In-Ga-Zn oxide (amorphous, 5:1:3 metal atomic ratio), O atom (bonded to 2 In, 1 Ga and 1 Zn; 3.31 Å from the defect) at an O vacancy holding two H (charge 0; as two H on metals; the missing O was bonded to 3 In and 1 Ga; nearest metals Ga at 1.9 Å, In at 2.3 Å, In at 2.3 Å, In at 2.4 Å and In at 3.5 Å) | HSE06 on r2SCAN geometries (remark: such values missed their lab check; a learned potential made the glass) | ¹⁷O C_Q: 2.67 MHz
amorphous InGaZnO4 of low density (5.53 g/cm³), O atom (bonded to 1 In and 2 Ga; 2.95 Å from the defect) at interstitial H (charge -1; as H on metal; nearest metals Ga at 1.6 Å, Zn at 1.7 Å, Ga at 3.1 Å, Ga at 3.1 Å and Ga at 3.1 Å) | HSE06 on r2SCAN geometries (remark: such values missed their lab check; a learned potential made the glass; usually not the lowest form at this charge) | ¹⁷O C_Q: 6.11 MHz
indium gallium oxide (amorphous, 1 In per 1 Ga), O atom (bonded to 1 In and 2 Ga at 1.83 to 2.11 Å), defect-free, quenched sample 4 | r2SCAN with semicore states (remark: such values missed their lab check; a learned potential made the glass) | ¹⁷O C_Q: 2.88 MHz
In-Ga-Zn oxide (amorphous, 3:1:1 metal atomic ratio), O atom (bonded to 3 In and 1 Zn; 2.97 Å from the defect) at an O vacancy holding one H (charge -1; as H on metal; the missing O was bonded to 2 In and 2 Zn; nearest metals Ga at 1.6 Å, In at 1.6 Å, Zn at 2.1 Å, Ga at 3.2 Å and Zn at 3.4 Å) | DFT-r2SCAN (remark: such values missed their lab check; a learned potential made the glass; it may ionize in a larger cell; metals trap two of the electrons, and in HSE06 such forms are almost never as stable as charge +1) | ¹⁷O C_Q: 2.84 MHz | asymmetry parameter of the nuclear quadrupole interaction: 0.14
amorphous In-Ga-Zn oxide (In:Ga:Zn = 2:1:2), O atom (bonded to 2 In and 2 Zn at 1.96 to 2.25 Å), defect-free, quenched sample 1 | HSE06 on r2SCAN geometries (remark: such values missed their lab check; a learned potential made the glass) | ¹⁷O C_Q: -3.02 MHz
In-Ga-Zn oxide (amorphous, 1:3:2 metal atomic ratio), O atom (bonded to 2 Ga and 1 Zn at 1.85 to 1.93 Å), defect-free, quenched sample 5 | r2SCAN with semicore states (remark: such values missed their lab check; a learned potential made the glass) | ¹⁷O C_Q: 5.97 MHz
amorphous In-Ga-Zn oxide (In:Ga:Zn = 4:2:3), O atom (bonded to 2 In and 1 Zn at 1.89 to 2.05 Å) (the lower in coupling of 2 such), defect-free, quenched sample 3 | HSE06 on r2SCAN geometries (remark: such values missed their lab check; a learned potential made the glass) | ¹⁷O C_Q: -5.61 MHz
amorphous In₂O₃, O atom (bonded to 3 In; 3.35 Å from the defect) at an O vacancy (charge +2; the missing O was bonded to 3 In; nearest metals In at 2.2 Å, In at 2.6 Å, In at 2.7 Å, In at 3.4 Å and In at 3.7 Å) | HSE06 on r2SCAN geometries (remark: such values missed their lab check; a learned potential made the glass; includes a lasting rearrangement of the glass) | ¹⁷O C_Q: 5.04 MHz
indium zinc oxide (amorphous, 1 In per 2 Zn), O atom (bonded to 4 Zn; 3.53 Å from the defect) at an O vacancy holding two H (charge +2; as one H on metal and a hydroxyl; the missing O was bonded to 2 In and 2 Zn; nearest metals Zn at 1.9 Å, In at 2.0 Å, In at 2.3 Å, Zn at 3.0 Å and Zn at 3.5 Å) | HSE06 on r2SCAN geometries (remark: such values missed their lab check; a learned potential made the glass) | ¹⁷O C_Q: 0.93 MHz
amorphous Ga₂O₃, O atom (bonded to 3 Ga at 1.82 to 1.95 Å) (the higher in coupling of 2 such), defect-free, quenched sample 2 | LAK on r2SCAN geometries (remark: such values missed their lab check; a learned potential made the glass) | ¹⁷O C_Q: 5.39 MHz
amorphous In-Ga-Zn oxide (In:Ga:Zn = 2:3:1), O atom (bonded to 1 In and 2 Ga at 1.81 to 2.19 Å), defect-free, quenched sample 1 | LAK on r2SCAN geometries (remark: such values missed their lab check; a learned potential made the glass) | ¹⁷O C_Q: 5.25 MHz
indium gallium oxide (amorphous, 1 In per 5 Ga), O atom (bonded to 1 In and 3 Ga at 1.91 to 2.33 Å), defect-free, quenched sample 1 | HSE06 on r2SCAN geometries (remark: such values missed their lab check; a learned potential made the glass) | ¹⁷O C_Q: -2.01 MHz
indium zinc oxide (amorphous, 1 In per 1 Zn), O atom (bonded to 1 In and 3 Zn; 2.77 Å from the defect) at an O vacancy (charge +2; the missing O was bonded to 1 In and 3 Zn; nearest metals Zn at 2.0 Å, Zn at 2.2 Å, Zn at 2.5 Å, In at 2.6 Å and Zn at 3.4 Å) | LAK on r2SCAN geometries (remark: such values missed their lab check; a learned potential made the glass) | ¹⁷O C_Q: -2.32 MHz
In-Ga-Zn oxide (amorphous, 2:1:1 metal atomic ratio), O atom (bonded to 2 In, 1 Ga and 1 Zn; 3.29 Å from the defect) at interstitial H (charge +1; as a hydroxyl; nearest metals Zn at 2.4 Å, Ga at 2.5 Å, In at 2.7 Å, Zn at 2.8 Å and Ga at 3.1 Å) | DFT-r2SCAN (remark: such values missed their lab check; a learned potential made the glass) | ¹⁷O C_Q: 2.47 MHz | asymmetry parameter of the nuclear quadrupole interaction: 0.09
In-Ga-Zn oxide (amorphous, 3:2:1 metal atomic ratio), O atom (bonded to 2 In and 1 Ga; 3.95 Å from the defect) at interstitial H (charge -1; as H on metal; nearest metals Zn at 1.8 Å, In at 1.9 Å, Ga at 2.9 Å, Zn at 3.1 Å and In at 3.1 Å) | DFT-r2SCAN (remark: such values missed their lab check; a learned potential made the glass; usually not the lowest form at this charge) | ¹⁷O C_Q: 5.86 MHz | asymmetry parameter of the nuclear quadrupole interaction: 0.11
In-Ga-Zn oxide (amorphous, 1:3:6 metal atomic ratio), O atom (bonded to 1 Ga and 3 Zn; 2.97 Å from the defect) at an O vacancy holding one H (charge +1; as H on metal; the missing O was bonded to 1 Ga and 3 Zn; nearest metals Zn at 1.8 Å, Zn at 1.9 Å, Zn at 2.3 Å, Ga at 2.8 Å and Zn at 3.3 Å) | HSE06 on r2SCAN geometries (remark: such values missed their lab check; a learned potential made the glass) | ¹⁷O C_Q: 3.35 MHz